Computed values

Q: What does DFT (PBEsol) give for SrPtTl6 (P4/mmm)?
A: The formation energy is -0.1 eV/atom.

Q: What does r²SCAN+rVV10 give for TiMoReTe6 (Cm)?
A: The near-Fermi-level density of states (DOS, window half-width ≈ 0.2 eV) is 0.268 states/eV per atom.

Q: What does DFT (PBEsol) give for lithium disulfide (Fm-3m)?
A: The near-Fermi-level density of states (DOS, window half-width ≈ 0.2 eV) is 0.873 states/eV per atom, the Fermi velocity averaged over the Fermi surface is 4.572 10⁵ m/s and the E − E(P63/mmc) is 416.7 meV per atom.

Task: estimate the r²SCAN+D3(BJ) result for HfZr2S3Se3 (R3) (uniaxially strained by -1.5% along [11-20], zero transverse strain).
Answer: ⟨d_NN⟩ 2.575 Å, shortest center-to-vertex distance in the Se coordination polyhedron 2.652 Å and longest Se–neighbour distance in the first coordination sphere 2.689 Å

Task: estimate the DFT (r2SCAN) result for KAg3CdC6N6 (P312) (under biaxial strain of +1.5% in the (0001) plane, other dimensions fixed).
Answer: hole conductivity effective mass (directional harmonic mean) 0.964 m_e, strain energy per atom 0.508 meV per atom and avg. in-plane stress (+ = tension) 0.531 GPa

Q: What does TPSS give for Ba3TiAl2O9 (P-3m1)?
A: The near-Fermi-level density of states (DOS, window half-width ≈ 0.4 eV) is 0.707 states/eV per atom.

Q: What does HSE06+BSE give for MgVO3 (Cmcm) ((010) in-plane biaxial strain of -2%)?
A: The ground-state direct-exciton binding energy is 3.232 eV and the excitation energy of the lowest-lying bright excitonic state is 2.748 eV.

Task: estimate the HSEsol+SOC result for Li3MgO (Pm-3m).
Answer: calculated band gap 0.0 eV

Task: estimate the DFT-LDA result for CsK5P2 (P3m1).
Answer: stiffness matrix element C33 41.46 GPa, stiffness matrix element C44 6.60 GPa, Poisson's ratio (Voigt–Reuss–Hill average) 0.316, longitudinal wave speed c_L in a polycrystal 3.533 km s⁻¹, transverse sound velocity v_t of the polycrystalline aggregate 1.832 km s⁻¹ and Debye temperature Θ_D from the average sound velocity 190.3 K

Task: estimate the AM05 result for Y2IrZn (P4/mmm).
Answer: mean atomic volume 21 A^3/atom

Q: What does GAM give for Cs2InF5 (P4/mmm)?
A: The formation energy is -2.8 eV/atom.

Q: What does MACE-MPA-0 (machine-learned potential) give for NaGaSi (P4/nmm)?
A: The shear modulus (VRH average) is 17.24 GPa, the Young's modulus E in the Hill approximation is 43.45 GPa, the stiffness matrix element C11 is 50.14 GPa, the stiffness matrix element C12 is 15.87 GPa, the stiffness matrix element C13 is 20.09 GPa and the stiffness matrix element C33 is 61.71 GPa.

Task: estimate the SevenNet-l3i5+D3(BJ) (machine-learned potential) result for LuGeNO2 (Imma) (remark: without LO-TO splitting).
Answer: highest Γ-point phonon frequency 771 cm-1

Task: estimate the hybrid DFT (HSE06) result for ZrTa3 (Fm-3m) (keeping the TiTa3 lattice).
Answer: bulk modulus B 212 GPa

Task: estimate the DFT (PBEsol) result for LaGe3 (P63/mmc) (on the lattice of EuGe3).
Answer: ⟨d_NN⟩ 2.782 Å and average of the 12 shortest interatomic distances from the La site 3.145 Å

Q: What does DFT (r2SCAN) give for HgSc2Zr (P4/mmm)?
A: The near-Fermi-level density of states (DOS, window half-width ≈ 0.2 eV) is 0.920 states/eV per atom and the Fermi velocity averaged over the Fermi surface is 2.660 10⁵ m/s.

Task: estimate the SevenNet-l3i5 (machine-learned potential) result for VRhPd6 (P4/mmm).
Answer: stiffness matrix element C44 86.12 GPa, highest Γ-point phonon frequency of the simulation cell 222.7 cm-1, Poisson's ratio (Voigt–Reuss–Hill average) 0.351, longitudinal wave speed c_L in a polycrystal 4.782 km s⁻¹, transverse sound velocity v_t of the polycrystalline aggregate 2.293 km s⁻¹ and Debye temperature Θ_D from the average sound velocity 311.0 K

Task: estimate the hybrid DFT (HSE06) result for SrCaF4 (P4/mmm) (remark: doubtful).
Answer: hole conductivity effective mass (directional harmonic mean) 3.193 m_e

Q: What does DFT (r2SCAN) give for ZnSiPBi (Cc) (remark: without LO-TO splitting)?
A: The highest Γ-point phonon frequency is 446 cm-1.

Task: estimate the DFT (r2SCAN) result for FeZn2 (I4/mmm) (UUD spin structure).
Answer: calculated band gap 0.0 eV

Task: estimate the PET-OMAD-S (machine-learned potential) result for In3GaP3Sb (Cm).
Answer: bulk modulus B 59 GPa

Q: What does BLYP give for KHgTlCl6 (P312)?
A: The CBM effective mass is 0.70 m_e.

Task: estimate the DFT-LDA result for Hf2Mo (C2/m).
Answer: near-Fermi-level density of states (DOS, window half-width ≈ 0.2 eV) 0.907 states/eV per atom

Q: What does DFT (PBEsol) give for MoIrCo (P2_1/m)?
A: The bulk modulus B is 319 GPa.

Q: What does DFT-LDA give for Co5Al (P-62m)?
A: The magnetic moment is 1.0 μB/atom.

Task: estimate the MACE-MPA-0 (machine-learned potential) result for Zr2MnIr2RuAl2 (P-4m2).
Answer: mean atomic volume 16 A^3/atom

Q: What does DFT (r2SCAN) give for InGa4Al2Sb7 (R3m) ((0001) in-plane biaxial strain of -3%)?
A: The mean atomic volume is 29 A^3/atom.

Task: estimate the GLLB-SC result for Zn2Cd2SSeTe2 (Amm2).
Answer: calculated band gap 1.2 eV

Task: estimate the DFT (PBEsol) result for LuBiO2 (R-3m) (under uniaxial strain of +0.75% in the [0001] direction).
Answer: calculated band gap 0.0 eV

Task: estimate the BEEF-vdW result for FeIn2SnO6 (R-3) (ferromagnetic).
Answer: mean atomic volume 13 A^3/atom

Q: What does PET-OMAD-S (machine-learned potential) give for Hf3Ru4Ge4 (Immm)?
A: The mean atomic volume is 16 A^3/atom.

Task: estimate the DFT (r2SCAN) result for CrIn2Se2S2 (Imma) (ferromagnetic).
Answer: magnetic moment 0.5 μB/atom